DFT results

## α-cristobalite SiO2(101) with 4.9 single silanols per nm², reaction O-SiH(NMe2)2* + H2O → O-Si(NMe2)2(OH)* + H2 (co-reactant's ligand exchange; following O-H* + SiH(NMe2)3 → O-SiH(NMe2)2* + HNMe2; the grafted Si is bonded to one O of the surface), 1.63 nm² cell
rev-vdW-DF2//r2SCAN+rVV10 results
remark: not checked against measurements
ΔE_ads of the pre-reaction complex (negative when bound): -0.64 eV
energy of the separated products relative to the separated reactants: -1.00 eV
reaction energy from separated reactants to separated products at the most favorable site found: -1.16 eV
reaction energy ΔEr before product desorption, referenced to the separated reactants: -0.53 eV